{"compound": "antipolar Pbca phase of HfO2 with Be substituted on 6.25% of the cation sites and 3.12% of the O sites vacant for charge compensation", "system": "zero external stress, random alloy modelled by one Hf30Be2O62 SQS", "method": "r2SCAN+rVV10", "effective CN of Be": 3.0, "average bond length of Be [angstrom]": 1.571, "effective CN of Hf": 6.6, "average bond length of Hf [angstrom]": 2.124, "effective CN of O": 3.1, "average bond length of O [angstrom]": 2.070}
{"compound": "CuAl2", "space_group": "I4/mcm, No. 140", "system": "freestanding [001]-oriented nanowire, 0.65 nm in diameter,, modeled as a periodic Al7Cu4 cell of 11 atoms", "method": "PBEsol on rescaled r2SCAN geometries", "remark": "this method missed its lab check on elements' work functions; partly reconstructed from the ideal cut", "work function Φ [eV]": 4.04}
{"compound": "zinc-blende GaAs", "space_group": "F-43m", "system": "N on As's site, charge 0, atom: Ga with 1 N at 2.07 Å and 3 As at 2.50 to 2.51 Å, 2.1 Å from the defect", "method": "PBEsol ΔSCF on r2SCAN geometries", "remark": "such values missed their lab check, which had only other elements; one k-point can split like atoms by about 0.3 eV", "Ga 2p core-level binding energy shift from the defect-free crystal [eV]": 0.25}
{"compound": "the gas-phase dissociation CH2OH⁺ → HOCH + H⁺", "system": "parent molecule: hydroxymethyl radical", "method": "ωB97M-V//ωB97X-D3(BJ)", "remark": "not checked against measurements", "E_diss at 0 K [eV]": 9.42}
{"compound": "low-density amorphous structure of InGaZnO4 at 4.75 grams per cubic centimetre", "system": "Ga atom (neighbours O at 1.82, 1.83 and 1.88 Å; nearest metal In at 3.12 Å; 1.8 Å from the defect) with the most spin in its sphere at an O vacancy holding one H (charge 0; as H on metal; the missing O was bonded to 2 In and 1 Ga; nearest metals Ga at 1.8 Å, In at 2.2 Å, In at 2.4 Å, Ga at 3.3 Å and Zn at 3.3 Å)", "method": "HSE06 on r2SCAN geometries", "remark": "a learned potential made the glass; it may ionize in a larger cell; this form is never the stable one in HSE06", "s-channel spin population in the atom's projector augmented-wave sphere [electrons]": 0.116, "α minus β p-electron population in the atom's PAW sphere [electrons]": 0.083, "net spin of d character in the atom's projector augmented-wave sphere [electrons]": 0.007}
{"compound": "an isolated pair of neutral Y and Rh atoms", "system": "lowest electronic state found, positive if the Rh end is positive", "method": "scalar-relativistic r2SCAN", "dipole moment μ at an interatomic distance of 1.3 Å [D]": -3.43, "dipole moment μ at an interatomic distance of 1.4 Å [D]": -2.82, "dipole moment μ at an interatomic distance of 1.5 Å [D]": -2.45, "dipole moment μ at an interatomic distance of 1.6 Å [D]": -2.34, "dipole moment μ at an interatomic distance of 1.8 Å [D]": -2.39, "dipole moment μ at an interatomic distance of 2 Å [D]": -2.42}
{"compound": "BBB adsorbed on Al-terminated Al3Ta(110)", "method": "rev-vdW-DF2", "minimum bond length from adsorbed-species boron to surface aluminum [angstrom]": 2.05, "minimum bond length from adsorbed-species boron to surface tantalum [angstrom]": 2.26, "d_max(B-B) within the adsorbate [angstrom]": 1.69}
{"compound": "a-SiO2 surface, OH coverage 4.1 nm⁻²", "system": "reaction O-H* + O-Zr(C5H5)(NMe2)2* → (O)2Zr(C5H5)(NMe2)* + HNMe2 (later ligand exchange; following O-H* + ZrCp(NMe2)3 → O-Zr(C5H5)(NMe2)2* + HNMe2; the grafted Zr is bonded to one O of the surface), lateral cell area of 1.45 nm²", "method": "ωB97M-V//r2SCAN+rVV10", "remark": "not checked against measurements; one patch of a glass that a learned potential made", "energy change of reaction, final state = separated products [eV]": 0.05, "reaction energy with products still adsorbed [eV]": -0.59, "ΔE_des of the gaseous product [eV]": 0.64}
{"compound": "polar orthorhombic (Pca21) Hf0.5Zr0.5O2 with La on 6.25% of the cation sites and compensating vacancies on 1.56% of the O sites", "system": "(001) layer under equibiaxial strain of -2%, one Hf15Zr15La2O63 special quasi-random cell, domain-wall-free switching with interchange of spacer and polar sublayers", "method": "r2SCAN+rVV10", "remark": "not checked against measurements", "polarization reversal barrier [meV per formula unit]": 63.0, "energy difference between the reversed and initial states at fixed dopant positions [meV per formula unit]": 42.2, "half of the polarisation reversal 2P_s along the c-axis [μC cm⁻²]": 55.1}
{"compound": "bilayer of α-In2Se3-type Ga2Se3 (fourfold side down) in AbBcA CaAbC stacking", "system": "registry given bottom first, anions in caps", "method": "rev-vdW-DF2", "remark": "not checked against measurements; rough, as the gap is nearly or fully closed", "valence band edge Ev relative to the vacuum above the top surface [eV]": -6.179, "CBM energy referenced to the top-surface vacuum level [eV]": -6.141}
{"compound": "amorphous Ga-Zn mixed oxide with a molar Ga-to-Zn ratio of 5:1", "system": "Ga atom (with a share of the trapped electrons; neighbours O at 1.92, 1.97 and 1.98 Å; nearest metal Ga at 2.54 Å; 2.86 Å from the defect) at interstitial H (charge -1; as a hydroxyl; nearest metals Zn at 2.4 Å, Ga at 2.4 Å, Ga at 2.9 Å, Ga at 3.1 Å and Ga at 3.6 Å)", "method": "r2SCAN ΔSCF", "remark": "not checked against measurements; a learned potential made the glass; metals trap two of the electrons, and in HSE06 such forms are almost never as stable as charge +1; includes a lasting rearrangement of the glass; without the cell's charged background, about 0.2 eV higher per unit of positive charge", "XPS chemical shift ΔEb of the Ga 2p level relative to its mean in the defect-free film [eV]": -0.97}
{"compound": "amorphous organosilicate dielectric (SiCOH) averaging 0.67 methyl groups per silicon atom (simulated as Si27C18O45H54)", "system": "reaction Si-CH3 + NH3 → Si-NH2 + CH4 of one molecule with one Si-CH3 bond, product of attack on Si (linked to 3 O, 1 C) with C leaving (linked to 3 H, 1 Si, at 109°/111°/113° to the bond), for one representative linkage of 1.84 Å", "method": "r2SCAN+rVV10", "remark": "the glass is a bond-switching model", "Si–N_mol distance at the attacked Si [angstrom]": 1.69}
{"compound": "CH3NC(CH3)NCH2 adsorbed on Co(0001)", "method": "rev-vdW-DF2", "minimum bond length from adsorbed-species carbon to surface cobalt [angstrom]": 1.99, "minimum bond length from adsorbed-species nitrogen to surface cobalt [angstrom]": 1.97, "longest C-N bond length in the adsorbate [angstrom]": 1.46, "intra-adsorbate C–C bond length [angstrom]": 1.50}
{"compound": "diamond cubic Si", "space_group": "Fd-3m", "system": "Al on Si's site next to Pt on Si's site, charge 0, spin 1/2, about C1 symmetry, nucleus: Si with 1 Pt at 2.34 Å and 3 Si at 2.34 to 2.39 Å, 4.02 Å from the atom with the most spin", "method": "r2SCAN on HSE06 geometries", "site spin magnetisation (Voronoi-cell integration) [electrons]": 0.080}
{"compound": "gaseous 2-C5F8", "system": "name: octafluoro-2-pentyne", "method": "PBE0-D3(BJ)//ωB97X-D3(BJ)", "remark": "this method's mean absolute error is over its lab check's limit", "adiabatic electron affinity [eV]": 1.12}
{"compound": "amorphous Si3N4 film surface with NH2 and NH site densities of 4.3 and 4.3 nm⁻², respectively", "system": "HfCl4 adsorbed on a full inhibitor layer of CF3COOH (bound by CF3COOH + NH2* → C2O2F3* + NH3; 3.4 per nm²), less one molecule per cell,, 1.16 nm² supercell, gas pressure 10 Pa", "method": "transition-state theory on r2SCAN+rVV10", "remark": "not checked against measurements; one patch of a glass that a learned potential made; the slab has a lower form; with estimated vibrations", "log10 θeq of the intact molecule at 250 °C, neglecting reactions": -3.9}
{"compound": "SiO2 on (111) silicon", "system": "interstitial H (charge +1; 2.6 Å into the Si from the interface; nearest its centre are H at 0.0 Å, Si at 1.6 Å and Si at 1.6 Å) in a stack", "method": "PBEsol on HSE06 geometries", "remark": "atoms' shifts narrowly missed their lab check; one small model of the interface", "mean initial-state Si 2p core-electron binding energy shift (ΔCEBE) induced by the defect on 2 atoms lying 1.6 Å from its centre [eV]": 1.04, "mean initial-state Si 2p core-electron binding energy shift (ΔCEBE) induced by the defect on 3 atoms lying 3.0 Å from its centre [eV]": 0.43, "mean initial-state Si 2p core-electron binding energy shift (ΔCEBE) induced by the defect on 2 atoms lying 3.1 Å from its centre [eV]": 0.44, "initial-state Si 2p binding energy shift due to the defect, for a single atom 3.2 Å from the defect centre [eV]": 0.43, "mean initial-state Si 2p core-electron binding energy shift (ΔCEBE) induced by the defect on 3 atoms lying 3.9 Å from its centre [eV]": 0.36, "mean initial-state Si 2p core-electron binding energy shift (ΔCEBE) induced by the defect on 2 atoms lying 4.0 Å from its centre [eV]": 0.35}
{"compound": "anatase TiO2", "space_group": "I41/amd, No. 141", "system": "phosphorus interstitial defect", "method": "r2SCAN meta-GGA", "dNN(P–O) at q = +5 [angstrom]": 1.57}
{"compound": "a Si dangling bond (backed by three Si) near the interface of HfSiO4 on Si(001)", "system": "0.6 Å into the Si from interface 1, the upper (001) face of Si against HfSiO4, total charge 0, reaction: Si• + H2 → Si-H + H", "method": "HISS", "remark": "one path at one site in one model; the released atom ends up bonded, not free; the same calculation in HSE06 missed its lab check", "energy of the reaction-path starting point relative to the neutral dangling bond and H2 at infinite separation [eV]": 0.10, "TS energy referenced to the separated reactants, neutral dangling bond and gas-phase H2 [eV]": 1.19, "reaction energy ΔEr with non-interacting reactants and non-interacting products [eV]": 1.04}
{"compound": "surface step H2* + Br* → HBr* + H* over Si-terminated WSi2(112) (tetragonal phase)", "method": "rev-vdW-DF2", "remark": "not checked against measurements", "ΔE of reaction with adsorbates at infinite separation [eV]": 0.79}
{"compound": "isolated system of one neutral fluorine atom and one neutral strontium atom", "system": "lowest electronic state found, classical scattering, repulsive part of the potential, vs. center-of-mass energy", "method": "scalar-relativistic PBE0", "remark": "not checked against measurements", "σm at 100 eV [Å²]": 2.76, "σm at 300 eV [Å²]": 1.67, "σm at 1000 eV [Å²]": 0.825, "σm at 3000 eV [Å²]": 0.369}
{"compound": "SiCl3CH2CHCH2 adsorbed on Si-terminated MnP-type RhSi(011) (axes b < a < c)", "method": "r2SCAN+rVV10//rev-vdW-DF2", "remark": "the same calculation in rev-vdW-DF2 missed its lab check on binding energies", "harmonic-oscillator adsorption free energy at 10 Pa, 200 °C [eV]": 0.25, "harmonic-oscillator adsorption free energy at 10 Pa, 300 °C [eV]": 0.56, "harmonic-oscillator adsorption free energy at 10 Pa, 400 °C [eV]": 0.87}
{"compound": "ordered Hf0.5Zr0.5O2", "space_group": "P-1, No. 2", "system": "carbon substituting for oxygen, ordered alloy, Wyckoff 2i, site environment 1 Hf + 2 Zr + 1 O, d_avg = 2.20 Å", "method": "r2SCAN with HSE06 band edges", "remark": "a further charge may be stable", "upper limit of the stable charge-state range [e]": 6, "lowest stable net charge [e]": -2}
{"compound": "4H-SiC", "system": "complex formed by chlorine substituting for carbon and an oxygen interstitial defect, 4H polytype, charge 0, spin 1/2, on the quasi-cubic site of C, about Cs symmetry, nucleus: Si with 3 C at 1.85 Å, 1 Cl at 2.21 Å and 2 Si at 2.59 Å, with the most spin", "method": "r2SCAN on HSE06 geometries", "remark": "the isotropic part lacks core polarization", "²⁹Si isotropic hyperfine coupling constant [MHz]": -198, "²⁹Si anisotropic HFCC A_aniso (A∥ = A_iso + 2A_aniso) [MHz]": -45.7}
{"compound": "P-4m2 phase of Si3Ge in which indium substitutes for 4.17% of the silicon atoms (1.5×10²¹ dopants per cm³)", "system": "ordered alloy, periodic array of neutral dopants, site beside 2 Si and 2 Ge, at the undoped r2SCAN lattice, site symmetry mm2, no spin-orbit coupling", "method": "LAK on r2SCAN geometries", "remark": "not checked against measurements; another form is close in energy, and other methods may prefer it; the band is ill-defined at some k-points", "energy difference between the valence band edge and the Fermi level (Ev − EF) [eV]": 0.380, "depth of the Fermi level below the CBM [eV]": 1.075}
{"compound": "gaseous NbF5(AsH3)", "system": "name: (arsine)pentafluoroniobium", "method": "binary-encounter-Bethe (BEB) theory on Hartree-Fock orbitals with an ωB97M-V threshold", "remark": "not checked against measurements; Hartree-Fock's electronic state may differ from DFT's", "electron-impact TICS at 12 eV [Å²]": 0.0481, "electron-impact TICS at 15 eV [Å²]": 0.378, "electron-impact TICS at 20 eV [Å²]": 1.86, "electron-impact TICS at 30 eV [Å²]": 5.74, "electron-impact TICS at 50 eV [Å²]": 9.65, "electron-impact TICS at 70 eV [Å²]": 11.2}
{"compound": "NCCN* → CCN* + N* on Rh(211)", "method": "RPBE//rev-vdW-DF2", "remark": "not checked against measurements", "ΔE of reaction with adsorbates at infinite separation [eV]": -0.80}
{"compound": "amorphous In-Ga-Zn-O (In:Ga:Zn = 1:4:1)", "system": "O atom (neighbours Ga at 1.90 Å (which has 4 O), In at 2.15 Å (5 O), In at 2.15 Å (4 O), Zn at 2.21 Å (5 O); 2.62 Å from the defect) at an O vacancy (charge +1; the missing O was bonded to 1 In and 2 Ga; nearest metals In at 1.4 Å, Ga at 1.8 Å, Ga at 3.2 Å, Ga at 3.3 Å and Ga at 3.4 Å)", "method": "LAK on r2SCAN geometries", "remark": "not checked against measurements; a learned potential made the glass; this form is never the stable one in HSE06", "¹⁷O Fermi contact term [MHz]": -41.6, "principal ¹⁷O HFCC (smallest in magnitude) [MHz]": -30.6, "intermediate-magnitude principal value of the ¹⁷O hyperfine tensor [MHz]": -30.8, "principal value of A(¹⁷O) with the largest magnitude [MHz]": -63.5}
{"compound": "cyclo[CCHCHCHCHCH](ads) → CHCHCHCHCHC(ads) on Ni(111)", "method": "harmonic transition-state theory on r2SCAN+rVV10//rev-vdW-DF2", "remark": "the same calculation in rev-vdW-DF2 missed its lab check on barriers", "log10 k_fwd (s⁻¹) at 200 °C": 5.7, "log10 k_fwd (s⁻¹) at 300 °C": 7.0, "log10 k_fwd (s⁻¹) at 400 °C": 7.9, "lg(k_rev/s⁻¹) at 300 °C": 7.3}
{"compound": "cubic diamond (C)", "system": "titanium on a lattice site, charge -1, spin 1/2, about D2d symmetry, nucleus: C with 4 C at 1.54 to 1.56 Å, 2.96 Å from the atom with the most spin, mean of 4 alike", "method": "HSE06 hybrid DFT", "carbon-13 contact hyperfine coupling [MHz]": -1.47, "anisotropic ¹³C HFC A_aniso (A∥ = A_iso + 2A_aniso) [MHz]": 0.60, "site spin magnetisation (Voronoi-cell integration) [electrons]": 0.000, "net p-electron spin within the atom's projector augmented-wave sphere [electrons]": -0.001}
{"compound": "hydroxylated monoclinic ZrO2(-111), with 4.5 bridging OH per nm²", "system": "reaction O-[C3H9Si]* + MoCl5 → O-MoCl4* + [C3H9Si]Cl at a full inhibitor layer of (dimethylamino)trimethylsilane (bound by SiMe3(NMe2) + H* → SiC3H9* + C2H7N; 3.0 per nm²), 1.33 nm² cell, gas at 10 Pa", "method": "transition-state theory on HSE06-D3(BJ)//r2SCAN+rVV10", "remark": "not checked against measurements; a higher saddle may lie on the way; a surface atom is drawn up, over an unknown barrier; an unconfirmed saddle; other bonds change too; with estimated vibrations", "lg(r_net / s⁻¹) per site, competing pathways excluded, T = 250 °C": -0.5, "lg(r_net / s⁻¹) per site, competing pathways excluded, T = 400 °C": -0.5, "lg(r_net / s⁻¹) per site, competing pathways excluded, T = 550 °C": -0.5}
{"compound": "silicon nitride Si-N scission by HF2⁻ with NH4⁺ (aqueous, cluster model Si(NH2)2F-NHSiH3)", "system": "3 extra explicit H2O, [preassociated etchant] = 1 M, associative mechanism", "method": "ωB97M-V/SMD//B3LYP-D4", "remark": "this method missed its lab check", "ΔG(separated reactants → adduct IM3) at 25 °C [kJ mol⁻¹]": -75.0, "free energy of the H-transfer transition state TS4 relative to the isolated reactants at 25 °C [kJ mol⁻¹]": -22.2, "free energy ΔG of the fourth reaction intermediate referenced to infinitely separated reactants (adduct, 25 °C) [kJ mol⁻¹]": -26.7, "ΔG(TS5) vs. separated reactants (H transfer, 25 °C) [kJ mol⁻¹]": -20.9, "ΔG of the fifth intermediate (adduct) vs. separated reactants at 25 °C [kJ mol⁻¹]": -41.3, "G(TS6, Si-N breaking) − G(separated reactants) at 25 °C [kJ mol⁻¹]": -16.9}